Simulation summary

Within LAK on r2SCAN geometries, an H atom (neighbours In at 1.76 Å (which has 4 O), Zn at 1.93 Å (3 O); nearest O at 2.67 and 2.92 Å) at an O vacancy holding one H (charge 0; as H on metal; the missing O was bonded to 1 In, 1 Ga and 1 Zn; nearest metals In at 2.1 Å, Zn at 2.1 Å, Ga at 3.0 Å, Ga at 3.5 Å and Zn at 3.7 Å) in amorphous InGaZnO4 of low density (4.75 g/cm³) (remark: not checked against measurements; a learned potential made the glass; this form is never the stable one in HSE06) is found to have an isotropic ¹H HFCC of 5.8 MHz, a principal ¹H hyperfine coupling constant of least magnitude of 4.7 MHz, a principal value of A(¹H) with the second-largest magnitude of 4.7 MHz and a ¹H hyperfine coupling tensor principal component (largest in magnitude) of 7.9 MHz.
Within PBEsol on r2SCAN geometries, Pt_Hf at the (0001) I2 stacking fault in Hf (hafnium metal) [No. 194] (remark: not checked against measurements; a lower structure may be missing) is found to have a segregation energy at the site closest to the fault plane (negative = bound) of -0.188 eV and a segregation energy at the lowest-energy site near the fault (negative = bound) of -0.264 eV.
Within HSE06 hybrid DFT, the C(Si)-H(i) associate in alpha-quartz silicon(IV) oxide [No. 154] (total magnetic moment 1 μB for q = 0 and 0 μB for q = -1, metastable configuration at q = -1) (remark: it has rearranged away from the named sites; one charge is never the lowest (negative U); such values missed their lab check) is found to have an E(q = 0, Req of q = -1) − E(q = 0, Req of q = 0) of 2.07 eV, a Huang–Rhys factor S for relaxation in charge state 0 from the geometry of charge state -1 of 35, an effective phonon energy at charge 0, 0/-1 configuration coordinate of 53 meV, an E(q = -1, Req of q = 0) − E(q = -1, Req of q = -1) of 2.01 eV, a Huang–Rhys factor S for relaxation in charge state -1 from the geometry of charge state 0 of 31 and an effective phonon energy at charge -1, 0/-1 configuration coordinate of 59 meV.
Within PBEsol with a finer k-mesh on r2SCAN+rVV10 geometries, the Rh(111)/Pca2_1-Hf0.5Zr0.5O2(111)/Rh(111) junction in short circuit (6 cation planes thick, ordered alloy, fcc Rh strained to fit the film, abrupt single-domain model, polarization counted from cubic fluorite, with 1 O added for each outermost cation at its top interface) (remark: not checked against measurements) is found to have an energy difference between polarization states (up minus down) of -0.50 J m⁻².
Mo(acac)3* -> Mo(CH3C(O)CC(CH3)O)(acac)2* + H* on Mo(110), acac precoverage 1.1 per nm² (1.75 nm² cell, acac: acetylacetonate) was studied in optB88-vdW//rev-vdW-DF2 (remark: the same calculation in rev-vdW-DF2 missed its lab check on clean surfaces' barriers; the layer rearranges into a higher form than its reference, and a lower one may exist; the search may have missed a lower arrangement of the layer), where its forward activation barrier from the adsorbed reactant equals 0.39 eV, its ETS relative to the gas-phase reactant equals -5.49 eV and its TS energy shift, covered minus clean surface, gas-referenced equals 0.36 eV.
gaseous TiClBr (name: bromochlorotitanium) was studied in binary-encounter-Bethe (BEB) theory on G0W0 levels//ωB97X-D3(BJ) (remark: not checked against measurements), where its maximum total EI cross section equals 11.8 Å² and its electron impact energy at maximum σ_ion equals 64 eV.
The Fe(Ga)-Zn(Ga) associate in wurtzite gallium mononitride (charge -1, spin 5/2, about Cs symmetry, nucleus: Ga with 4 N at 1.94 to 1.95 Å, 3.19 Å from the atom with the most spin, mean of 2 alike, the lower in isotropic coupling's size of 2 such) was studied in PBEsol on HSE06 geometries, where its ⁶⁹Ga quadrupole coupling constant equals -1.83 MHz and its Voronoi spin population of the atom equals 0.013 electrons.
Within r2SCAN+rVV10, the ligand transfer F* + AlCl2(CH3) → Cl* + AlFCl(CH3), which hands Cl to a top In atom (originally bonded to 6 F) on (01-12) surface of InF3 (surface unit cell of 1.17 nm²) (remark: not checked against measurements; the path is probably at a poor site) is found to have an energy of reaction between the separated reactants and the separated products of -0.56 eV, an energy of the adsorbed products relative to the separated reactants, before desorption of -2.06 eV and a product desorption energy of 1.51 eV.
Within BEEF-vdW on rev-vdW-DF2 geometries, an ordered monolayer of the thiol C18H38S (R-SH → RS* + H*, R = octadecyl, H* on a surface anion) on clean rutile GeO2(110) slab (remark: this kind of calculation missed its lab check; sensitive to the slab's thickness; at one density or more, not every molecule is bonded to the surface; at one density or more, protons moved, so the layer isn't quite the equation's product) is found to have a surface density that minimises the energy per adsorbed molecule (2.8, 3.74 and 4.2 compared) of 2.80 molecules/nm².
La on Hf's site next to La on Hf's site in monoclinic HfO2 [P21/c] (charge -1, spin 1/2, about C1 symmetry, nucleus: La with 7 O at 2.24 to 2.44 Å, part of the defect, 4.36 Å from the atom with the most spin) was studied in HSE06 hybrid DFT (remark: this charge is never the stable one; the isotropic part lacks core polarization), where its isotropic hyperfine constant a_iso of ¹³⁹La equals 8.70 MHz and its anisotropic ¹³⁹La hyperfine coupling constant b (A∥ = a + 2b) equals 2.97 MHz.
the Si-N cleavage reaction in silicon nitride wet etching by aqueous H2PO4⁻ (model cluster Si(NHSiH3)F2-NHSiH3) (1 M etchant, 3 more waters treated explicitly, associative channel) was studied in PBE0-D3(BJ)/SMD//B3LYP-D4 (remark: this method missed its lab check; the change with temperature is unreliable; ωB97M-V's Si-N barriers are far below those from measured etch rates), where its log10(k_Eyring/s⁻¹) per bond at 80 °C with 1 mol/L etchant equals 5.5 and its log10(k_Eyring/s⁻¹) per bond at 160 °C with 1 mol/L etchant equals 5.0.
The O atom (of those within 4 Å) whose 1s level changes most at an O vacancy (charge +2) in gallium zinc oxide (amorphous, 1 Ga per 2 Zn) was studied in HSE06 ΔSCF on r2SCAN geometries (remark: not checked against measurements; a learned potential made the glass; without the cell's charged background, about 0.2 eV higher per unit of positive charge; most sites include a lasting rearrangement of the glass), where its mean shift in O 1s core-electron binding energy (ΔCEBE) across 31 sites, measured from the oxygen average in the defect-free film equals 0.35 eV, its O 1s BE shift vs. the defect-free film's O mean (lowest of 31 sites) equals -1.02 eV, its XPS binding-energy shift of O 1s from the oxygen average in the defect-free film (highest value among 31 sites) equals 1.33 eV, its mean O 1s binding-energy shift of the 5 sites coordinated by 2 Ga and 1 Zn, referenced to the mean for O in the defect-free film equals 0.62 eV, its mean O 1s binding-energy shift of the 4 sites coordinated by 2 Ga and 2 Zn, referenced to the mean for O in the defect-free film equals 0.69 eV and its mean O 1s binding-energy shift of the 6 sites coordinated by 1 Ga and 2 Zn, referenced to the mean for O in the defect-free film equals 0.16 eV.
He migration by the interstitial mechanism in anatase TiO2 [I41/amd] (path: the lowest for long-range travel, charge 0) was studied in HSE06 hybrid DFT (remark: not checked against measurements), where its activation energy for migration equals 0.19 eV, its pressure derivative of the migration barrier, dE_m/dP equals 1.3 Å3, its strain derivative of the migration barrier for biaxial strain in the (001) plane (tensile positive) equals 22 meV/%, its lower limit over orientations of the slope of hopping barrier versus tensile strain, uniaxial loading along [100] equals -16 meV/% and its max. dE_m/dε over orientations (uniaxial stress ∥ [100], tensile ε > 0) equals 34 meV/%.
Within r2SCAN meta-GGA, vacancy-assisted Pt migration in W (wolfram) [No. 223] (substituting for W, as a complex with a vacant W site) (remark: this method missed its lab check on differences between solutes) is found to have a diffusion activation energy at the equilibrium vacancy concentration of 6.99 eV and a diffusion activation energy at constant vacancy concentration of 3.23 eV.
CH3O on CH2CHCH2/Ir(111) at a precoverage of 2.9 CH2CHCH2/nm² (1.03 nm² surface supercell) was studied in rev-vdW-DF2, where its net QTAIM charge on the adsorbate equals -0.44 e, its work function shift upon adsorption equals 0.15 eV and its upper end of the adsorbate's harmonic vibrational spectrum equals 2915 cm-1.
the (100) surface of body-centred tetragonal (P42/mnm) AlN (at a water chemical potential of -1.0 eV relative to the isolated molecule at 0 K, lowest termination found) was studied in r2SCAN+rVV10 (remark: this method missed its lab check), where its surface free energy equals -0.40 J m⁻².